ferrite (elemental iron), Mo_Fe center, site fraction 1/32
functional: PBEsol
remark: doubtful
electronic DOS in a window of about ±0.4 eV centered on the Fermi energy: 0.876 states/eV per atom
spin polarization around the Fermi energy: 28.92 %
net spin magnetisation per cell: 65.5 Bohr magnetons
largest on-site spin moment: 2.326 Bohr magnetons

Si2CGe in P63mc, No. 186
functional: LDA
electronic DOS in a window of about ±0.4 eV centered on the Fermi energy: 0.197 states/eV per atom

sudburyite (PdSb) in P63/mmc, Pt substituting for Pd, 1 in 16
functional: PBEsol
electronic DOS in a window of about ±0.4 eV centered on the Fermi energy: 0.470 states/eV per atom

MoWTaS6 in P3m1, No. 156
functional: r2SCAN+D3(BJ)
electronic DOS in a window of about ±0.4 eV centered on the Fermi energy: 0.229 states/eV per atom